Hf adatom defect on a suspended 1T-HfS<sub>2</sub> monolayer / HSE06 (remark: such sites, shapes and spins missed their lab check) / net spin polarization N_↑ − N_↓ in the 0 charge state: 2 Bohr magnetons / net spin polarization N_↑ − N_↓ in the -1 charge state: 1 Bohr magnetons / net spin polarization N_↑ − N_↓ in the -2 charge state: 0.0 Bohr magnetons
H_i defect near the interface of nitrided SiO<sub>2</sub> on the (11-20) face of 4H-SiC, 0.2 Å into the 4H-SiC from interface 1, bonded to 1 N at charge +1, bonded to 1 Si at charge -1 / HSE06 (remark: one site in one model) / integrated spin density in charge state +1: 0.00 Bohr magnetons / nearest-neighbour distance of the H atom (H–N), q = +1: 1.027 Å / IAO-based partial atomic charge on H at total charge +1: 0.33 e
an O vacancy near the interface of HfO2 on GaAs(110), 0.8 Å into the amorphous HfO2 from interface 1, the upper (110) face of GaAs against HfO2, at a site bonded to 1 Ga + 2 Hf / HSE06 (remark: one site in one model) / integrated spin density in charge state +1: 1 Bohr magnetons / shortest Ga-Hf internuclear distance across the vacancy with the defect in charge state +1: 3.44 Å / Hirshfeld spin on the main spin-bearing atom, Ga, q = +1: 0.30 Bohr magnetons
N_O + F near the interface of amorphous SiO<sub>2</sub> on amorphous InGaZnO<sub>4</sub>, depth in a-InGaZnO<sub>4</sub> = 3.0 Å, relative to interface 1 / HSE06 (remark: one site in one model; its depth differs with its charge) / integrated spin density in charge state +3: 1 Bohr magnetons / Hirshfeld spin on the main spin-bearing atom, N, q = +3: 0.57 Bohr magnetons